Calculated properties

beta-Ga2O3 (space group C2/m), Be on Ga's site next to F on O's site, in its lowest form at each charge by r²SCAN (remark: not checked against measurements) → lowest principal elastic dipole moment at charge 0 (positive sign: defect expands the lattice) -10.1 eV, middle principal value of the elastic dipole tensor Pij at q = 0 (positive = expands the crystal) -7.9 eV, P1 in the 0 charge state (elastic dipole principal values ordered P1 ≥ P2 ≥ P3, positive for dilatation of the crystal) -1.7 eV
ordered Hf0.5Zr0.5O2 (space group Pc), Ti at the Hf position adjacent to La at the Hf position, ordered alloy, lowest-energy configuration for each charge state by r²SCAN (remark: not checked against measurements) → lowest principal value of the elastic dipole tensor for q = -1, EF = E_VBM (positive = expansive) 11.4 eV, middle eigenvalue of the elastic dipole tensor, charge state -1, EF at the valence band maximum (positive for lattice expansion) 13.6 eV, highest principal component of the elastic dipole tensor, P_max (charge state -1, Fermi level at the valence band maximum, positive for expansion of the host) 22.3 eV
alpha-Al2O3 (space group R-3c), vanadium (V, which isn't a vacancy) on Al's site, in its lowest form at each charge by DD-r2SCAN (remark: the supercell may bias an open shell's anisotropy; not checked against measurements) → lowest principal value of the elastic dipole tensor for q = +1, EF = E_VBM (positive = expansive) 0.8 eV, middle eigenvalue of the elastic dipole tensor, charge state +1, EF at the valence band maximum (positive for lattice expansion) 3.7 eV, highest principal component of the elastic dipole tensor, P_max (charge state +1, Fermi level at the valence band maximum, positive for expansion of the host) 10.7 eV
diamond (C), Zr on a lattice site, lowest-energy configuration for each charge state by HSE → lowest principal value of the elastic dipole tensor for q = +1, EF = E_VBM (positive = expansive) 26.2 eV, middle eigenvalue of the elastic dipole tensor, charge state +1, EF at the valence band maximum (positive for lattice expansion) 48.2 eV, highest principal component of the elastic dipole tensor, P_max (charge state +1, Fermi level at the valence band maximum, positive for expansion of the host) 62.9 eV
quartz (SiO2) (space group P3_221), N at the O position adjacent to Mg at the Si position, lowest-energy configuration for each charge state by r²SCAN (remark: the supercell may bias an open shell's anisotropy; not checked against measurements) → lowest principal elastic dipole moment at charge 0 (positive sign: defect expands the lattice) -18.2 eV, middle principal value of the elastic dipole tensor Pij at q = 0 (positive = expands the crystal) -0.1 eV, P1 in the 0 charge state (elastic dipole principal values ordered P1 ≥ P2 ≥ P3, positive for dilatation of the crystal) 14.2 eV
wurtzite GaN, Ga interstitial adjacent to Ca at the Ga position, lowest-energy configuration for each charge state by DD-r2SCAN (remark: not checked against measurements) → lowest principal value of the elastic dipole tensor for q = +2, EF = E_VBM (positive = expansive) 25.2 eV, middle eigenvalue of the elastic dipole tensor, charge state +2, EF at the valence band maximum (positive for lattice expansion) 27.4 eV, highest principal component of the elastic dipole tensor, P_max (charge state +2, Fermi level at the valence band maximum, positive for expansion of the host) 29.1 eV
w-AlN, Sc at the Al position adjacent to Hf at the Al position, lowest-energy configuration for each charge state by HSE (remark: not checked against measurements) → lowest principal value of the elastic dipole tensor for q = +1, EF = E_VBM (positive = expansive) 18.0 eV, middle eigenvalue of the elastic dipole tensor, charge state +1, EF at the valence band maximum (positive for lattice expansion) 20.0 eV, highest principal component of the elastic dipole tensor, P_max (charge state +1, Fermi level at the valence band maximum, positive for expansion of the host) 20.8 eV
Si-I, vacancy adjacent to Al on a lattice site, lowest-energy configuration for each charge state by r²SCAN (remark: the spin is unsure) → lowest principal value of the elastic dipole tensor for q = -1, EF = E_VBM (positive = expansive) -23.9 eV, middle eigenvalue of the elastic dipole tensor, charge state -1, EF at the valence band maximum (positive for lattice expansion) -6.8 eV, highest principal component of the elastic dipole tensor, P_max (charge state -1, Fermi level at the valence band maximum, positive for expansion of the host) -6.8 eV
monoclinic HfO2 (space group P2_1/c), Li at an interstitial site adjacent to Ca at the Hf position, lowest-energy configuration for each charge state by HSE (remark: not checked against measurements) → lowest principal value of the elastic dipole tensor for q = -1, EF = E_VBM (positive = expansive) 5.6 eV, middle eigenvalue of the elastic dipole tensor, charge state -1, EF at the valence band maximum (positive for lattice expansion) 9.5 eV, highest principal component of the elastic dipole tensor, P_max (charge state -1, Fermi level at the valence band maximum, positive for expansion of the host) 17.4 eV
bixbyite In2O3 (space group Ia-3), Zr at the In position adjacent to Mg at the In position, lowest-energy configuration for each charge state by HSE (remark: the supercell may bias an open shell's anisotropy; not checked against measurements) → lowest principal value of the elastic dipole tensor for q = +1, EF = E_VBM (positive = expansive) -6.1 eV, middle eigenvalue of the elastic dipole tensor, charge state +1, EF at the valence band maximum (positive for lattice expansion) -4.7 eV, highest principal component of the elastic dipole tensor, P_max (charge state +1, Fermi level at the valence band maximum, positive for expansion of the host) -1.9 eV
sinoite (Si2N2O), P at the Si position adjacent to P at the Si position, lowest-energy configuration for each charge state by r²SCAN (remark: not checked against measurements) → lowest principal value of the elastic dipole tensor for q = -2, EF = E_VBM (positive = expansive) 5.9 eV, middle eigenvalue of the elastic dipole tensor, charge state -2, EF at the valence band maximum (positive for lattice expansion) 12.3 eV, highest principal component of the elastic dipole tensor, P_max (charge state -2, Fermi level at the valence band maximum, positive for expansion of the host) 14.1 eV
bixbyite Sc2O3, N at the O position adjacent to Mg at the Sc position, lowest-energy configuration for each charge state by r²SCAN (remark: the supercell may bias an open shell's anisotropy; not checked against measurements) → lowest principal value of the elastic dipole tensor for q = +3, EF = E_VBM (positive = expansive) 5.9 eV, middle eigenvalue of the elastic dipole tensor, charge state +3, EF at the valence band maximum (positive for lattice expansion) 8.6 eV, highest principal component of the elastic dipole tensor, P_max (charge state +3, Fermi level at the valence band maximum, positive for expansion of the host) 12.4 eV
monoclinic ZrO2 (space group P21/c), Mg on Zr's site next to Ta on Zr's site, in its lowest form at each charge by HSE (remark: not checked against measurements) → lowest principal value of the elastic dipole tensor for q = -1, EF = E_VBM (positive = expansive) -8.6 eV, middle eigenvalue of the elastic dipole tensor, charge state -1, EF at the valence band maximum (positive for lattice expansion) -5.4 eV, highest principal component of the elastic dipole tensor, P_max (charge state -1, Fermi level at the valence band maximum, positive for expansion of the host) -3.2 eV
CaF2 (space group Fm-3m), interstitial B, in the lowest form on its migration path by GGA-PBEsol (remark: a rival form or path lies close; the supercell may bias an open shell's anisotropy; not checked against measurements) → lowest principal value of the elastic dipole tensor for q = -1, EF = E_VBM (positive = expansive) 9.0 eV, middle eigenvalue of the elastic dipole tensor, charge state -1, EF at the valence band maximum (positive for lattice expansion) 13.8 eV, highest principal component of the elastic dipole tensor, P_max (charge state -1, Fermi level at the valence band maximum, positive for expansion of the host) 13.8 eV
rhombohedral LaAlO3, Mn at an interstitial site, lowest-energy structure on the migration pathway by r²SCAN (remark: rough, as the host's stress is far from linear; a rival form or path lies close; the supercell may bias an open shell's anisotropy; not checked against measurements) → lowest principal elastic dipole moment at charge 0 (positive sign: defect expands the lattice) 12.0 eV, middle principal value of the elastic dipole tensor Pij at q = 0 (positive = expands the crystal) 15.2 eV, P1 in the 0 charge state (elastic dipole principal values ordered P1 ≥ P2 ≥ P3, positive for dilatation of the crystal) 22.2 eV
alpha-quartz GeO2 (space group P3121), Al on Ge's site next to Y on Ge's site, in its lowest form at each charge by r²SCAN (remark: the supercell may bias an open shell's anisotropy; not checked against measurements) → lowest principal value of the elastic dipole tensor for q = -1, EF = E_VBM (positive = expansive) 2.8 eV, middle eigenvalue of the elastic dipole tensor, charge state -1, EF at the valence band maximum (positive for lattice expansion) 3.9 eV, highest principal component of the elastic dipole tensor, P_max (charge state -1, Fermi level at the valence band maximum, positive for expansion of the host) 7.9 eV
theta-TaN, He at an interstitial site, lowest-energy structure on the migration pathway by r²SCAN (remark: a doubtful electronic state; not checked against measurements) → lowest principal elastic dipole moment (positive sign: defect expands the lattice) 5.8 eV, intermediate eigenvalue of the elastic dipole tensor (positive for lattice expansion) 12.1 eV, maximum eigenvalue of the elastic dipole tensor Pij (positive = expansive) 12.1 eV
4H-SiC (space group P6_3mc), F at an interstitial site adjacent to Sc at the Si position, lowest-energy configuration for each charge state by r²SCAN (remark: not checked against measurements) → lowest principal elastic dipole moment at charge 0 (positive sign: defect expands the lattice) 24.4 eV, middle principal value of the elastic dipole tensor Pij at q = 0 (positive = expands the crystal) 24.6 eV, P1 in the 0 charge state (elastic dipole principal values ordered P1 ≥ P2 ≥ P3, positive for dilatation of the crystal) 35.3 eV
wurtzite ZnO, Na at the Zn position adjacent to N at the O position, lowest-energy configuration for each charge state by HSE (remark: not checked against measurements) → lowest principal value of the elastic dipole tensor for q = -1, EF = E_VBM (positive = expansive) 4.8 eV, middle eigenvalue of the elastic dipole tensor, charge state -1, EF at the valence band maximum (positive for lattice expansion) 6.8 eV, highest principal component of the elastic dipole tensor, P_max (charge state -1, Fermi level at the valence band maximum, positive for expansion of the host) 6.8 eV
3C-GaP, Te at the P position adjacent to Mg at the Ga position, lowest-energy configuration for each charge state by DD-r2SCAN (remark: not checked against measurements) → lowest principal elastic dipole moment at charge 0 (positive sign: defect expands the lattice) 10.1 eV, middle principal value of the elastic dipole tensor Pij at q = 0 (positive = expands the crystal) 13.1 eV, P1 in the 0 charge state (elastic dipole principal values ordered P1 ≥ P2 ≥ P3, positive for dilatation of the crystal) 13.1 eV
Ge-I, O at an interstitial site adjacent to S on a lattice site, lowest-energy configuration for each charge state by DD-r2SCAN → lowest principal elastic dipole moment at charge 0 (positive sign: defect expands the lattice) -1.4 eV, middle principal value of the elastic dipole tensor Pij at q = 0 (positive = expands the crystal) 6.7 eV, P1 in the 0 charge state (elastic dipole principal values ordered P1 ≥ P2 ≥ P3, positive for dilatation of the crystal) 16.5 eV
cubic Y2O3, H at an interstitial site adjacent to Ge at the Y position, lowest-energy configuration for each charge state by r²SCAN (remark: not checked against measurements) → lowest principal elastic dipole moment at charge 0 (positive sign: defect expands the lattice) 4.0 eV, middle principal value of the elastic dipole tensor Pij at q = 0 (positive = expands the crystal) 6.7 eV, P1 in the 0 charge state (elastic dipole principal values ordered P1 ≥ P2 ≥ P3, positive for dilatation of the crystal) 8.9 eV
bromellite (BeO), Ru at an interstitial site, lowest-energy structure on the migration pathway by HSE (remark: a rival form or path lies close; the supercell may bias an open shell's anisotropy; not checked against measurements) → lowest principal value of the elastic dipole tensor for q = +1, EF = E_VBM (positive = expansive) 20.3 eV, middle eigenvalue of the elastic dipole tensor, charge state +1, EF at the valence band maximum (positive for lattice expansion) 25.9 eV, highest principal component of the elastic dipole tensor, P_max (charge state +1, Fermi level at the valence band maximum, positive for expansion of the host) 48.5 eV
zinc-blende InP (space group F-43m), Be on In's site next to Mg on In's site, in its lowest form at each charge by r²SCAN (remark: the pair may not be bound) → lowest principal value of the elastic dipole tensor for q = -2, EF = E_VBM (positive = expansive) -12.1 eV, middle eigenvalue of the elastic dipole tensor, charge state -2, EF at the valence band maximum (positive for lattice expansion) -11.7 eV, highest principal component of the elastic dipole tensor, P_max (charge state -2, Fermi level at the valence band maximum, positive for expansion of the host) -11.5 eV
hexagonal La2O3 (space group P-3m1), F on O's site next to Zr on La's site, in its lowest form at each charge by r²SCAN (remark: not checked against measurements) → lowest principal elastic dipole moment at charge 0 (positive sign: defect expands the lattice) -3.7 eV, middle principal value of the elastic dipole tensor Pij at q = 0 (positive = expands the crystal) -0.1 eV, P1 in the 0 charge state (elastic dipole principal values ordered P1 ≥ P2 ≥ P3, positive for dilatation of the crystal) 2.2 eV
CuAu-I ordered InGaAs2 (space group P-4m2), In on As's site, an ordered alloy, in its lowest form at each charge by HSE (remark: not checked against measurements) → lowest principal elastic dipole moment at charge 0 (positive sign: defect expands the lattice) -7.2 eV, middle principal value of the elastic dipole tensor Pij at q = 0 (positive = expands the crystal) 9.2 eV, P1 in the 0 charge state (elastic dipole principal values ordered P1 ≥ P2 ≥ P3, positive for dilatation of the crystal) 11.5 eV
periclase (MgO), Ni at the Mg position, lowest-energy configuration for each charge state by HSE (remark: the supercell may bias an open shell's anisotropy; not checked against measurements) → lowest principal value of the elastic dipole tensor for q = +1, EF = E_VBM (positive = expansive) -3.4 eV, middle eigenvalue of the elastic dipole tensor, charge state +1, EF at the valence band maximum (positive for lattice expansion) -3.4 eV, highest principal component of the elastic dipole tensor, P_max (charge state +1, Fermi level at the valence band maximum, positive for expansion of the host) 0.6 eV
zircon-type HfSiO4, vacancy on the O sublattice adjacent to Y at the Hf position, lowest-energy configuration for each charge state by HSE (remark: the pair may not be bound; the supercell may bias an open shell's anisotropy; not checked against measurements) → lowest principal value of the elastic dipole tensor for q = -2, EF = E_VBM (positive = expansive) 4.8 eV, middle eigenvalue of the elastic dipole tensor, charge state -2, EF at the valence band maximum (positive for lattice expansion) 12.1 eV, highest principal component of the elastic dipole tensor, P_max (charge state -2, Fermi level at the valence band maximum, positive for expansion of the host) 15.7 eV
cuprite Cu2O, Cl at the O position adjacent to Cl at the O position, lowest-energy configuration for each charge state by r²SCAN (remark: the supercell may bias an open shell's anisotropy; not checked against measurements) → lowest principal value of the elastic dipole tensor for q = +1, EF = E_VBM (positive = expansive) 2.9 eV, middle eigenvalue of the elastic dipole tensor, charge state +1, EF at the valence band maximum (positive for lattice expansion) 5.7 eV, highest principal component of the elastic dipole tensor, P_max (charge state +1, Fermi level at the valence band maximum, positive for expansion of the host) 10.1 eV
rutile SnO2, Ta at the Sn position adjacent to Al at the Sn position, lowest-energy configuration for each charge state by HSE (remark: not checked against measurements) → lowest principal elastic dipole moment at charge 0 (positive sign: defect expands the lattice) -18.4 eV, middle principal value of the elastic dipole tensor Pij at q = 0 (positive = expands the crystal) -13.7 eV, P1 in the 0 charge state (elastic dipole principal values ordered P1 ≥ P2 ≥ P3, positive for dilatation of the crystal) -9.5 eV